{"formula": "orthorhombic Sn3Mg4 (110) surface", "sg": "#71", "case": "7.9 Å thick film", "xc": "r2SCAN meta-GGA", "average nearest-neighbor distance [Å]": 3.089, "geometric slab thickness excluding atomic radii [Å]": 5.339, "smallest interatomic separation [Å]": 3.050}
{"formula": "Zr3N2", "sg": "Immm", "case": "(100) surface, 9.8 Å film", "xc": "r2SCAN meta-GGA", "average nearest-neighbor distance [Å]": 2.192, "geometric slab thickness excluding atomic radii [Å]": 8.197, "smallest interatomic separation [Å]": 2.121}
{"formula": "monoclinic BiBO3 (100) surface", "sg": "#14", "case": "12.4 Å thick film", "xc": "HSE06 hybrid DFT", "average nearest-neighbor distance [Å]": 1.524, "geometric slab thickness excluding atomic radii [Å]": 10.44, "smallest interatomic separation [Å]": 1.357}
{"formula": "tetragonal WMoNb2O10", "sg": "#115", "xc": "r2SCAN meta-GGA", "remark": "doubtful", "average nearest-neighbor distance [Å]": 1.805, "unit cell dimension a [Å]": 7.015, "c-axis lattice parameter [Å]": 4.009, "mean separation ⟨d⟩ between tungsten and its 4 closest neighbors [Å]": 1.796}
{"formula": "orthorhombic Al3GaBAs5 (100) surface", "sg": "#44", "case": "7.7 Å thick film", "xc": "GGA-PBEsol", "average nearest-neighbor distance [Å]": 2.332, "geometric slab thickness excluding atomic radii [Å]": 6.931, "smallest interatomic separation [Å]": 2.038}
{"formula": "LaPb", "sg": "I41/amd", "case": "(001) surface, 5.5 Å film", "xc": "r2SCAN meta-GGA", "average nearest-neighbor distance [Å]": 3.370, "geometric slab thickness excluding atomic radii [Å]": 3.038, "smallest interatomic separation [Å]": 3.370}
{"formula": "cubic BiCs2F6 (111) surface", "sg": "#225", "case": "5.4 Å thick film", "xc": "r2SCAN meta-GGA", "average nearest-neighbor distance [Å]": 2.356, "geometric slab thickness excluding atomic radii [Å]": 2.483, "smallest interatomic separation [Å]": 2.135}
{"formula": "μ-Ni6Ta7 (10-11) surface", "case": "12.5 Å thick film", "xc": "r2SCAN meta-GGA", "average nearest-neighbor distance [Å]": 2.521, "geometric slab thickness excluding atomic radii [Å]": 11.79, "smallest interatomic separation [Å]": 2.328}
{"formula": "tetragonal ZnHg2Te3 (100) surface", "sg": "#119", "case": "11.2 Å thick film", "xc": "HSE06 hybrid DFT", "average nearest-neighbor distance [Å]": 2.718, "geometric slab thickness excluding atomic radii [Å]": 9.598, "smallest interatomic separation [Å]": 2.605}
{"formula": "CaRu4Sn6", "sg": "I-42m", "case": "(001) surface, 14.7 Å film", "xc": "r2SCAN meta-GGA", "average nearest-neighbor distance [Å]": 2.671, "geometric slab thickness excluding atomic radii [Å]": 13.78, "smallest interatomic separation [Å]": 2.569}
{"formula": "cubic Pt3O4 (111) surface", "sg": "#223", "case": "8.1 Å thick film", "xc": "r2SCAN meta-GGA", "average nearest-neighbor distance [Å]": 1.944, "geometric slab thickness excluding atomic radii [Å]": 6.489, "smallest interatomic separation [Å]": 1.899}
{"formula": "tetragonal ZrTiCrN3 (110) surface", "sg": "#107", "case": "6.5 Å thick film", "xc": "r2SCAN meta-GGA", "average nearest-neighbor distance [Å]": 2.058, "geometric slab thickness excluding atomic radii [Å]": 4.582, "smallest interatomic separation [Å]": 1.926}